DFT results

At the HSE06 level, CuInSe₄Si [C2] shows a cell length a of 8.318 angstrom, a unit cell dimension b of 10.33 angstrom, a lattice parameter c of 5.885 angstrom, a ρ_calc of 4.850 g/cm^3, an average nearest-neighbour interatomic distance of 2.351 angstrom and a mean separation ⟨d⟩ between silicon and its 4 closest neighbors of 2.280 angstrom.

At the MACE-MPA-0 (machine-learned potential) level, C₂HfN₂Ti₃ [R3m] shows a G_VRH of 186.7 GPa, an aggregate Young's modulus Y (VRH) of 456.8 GPa, a second-order elastic constant C11 of 512.2 GPa, a second-order elastic constant C12 of 140.8 GPa, a second-order elastic constant C13 of 165.7 GPa and a second-order elastic constant C33 of 506.6 GPa.

At the PBEsol level, a Li-for-In substitution (LiIn) in indium niobate [P2/c] (1 in 8) (remark: doubtful: the cell isn't fully relaxed) shows a cell spin magnetic moment of 1.986 μ_B and a maximum local spin moment of 0.129 μ_B.

At the rev-vdW-DF2 level, CdS₂₄Ta₁₁ [P6̄2m] shows an electronic density of states near the Fermi level (within about 0.4 eV) of 0.472 states/eV per atom.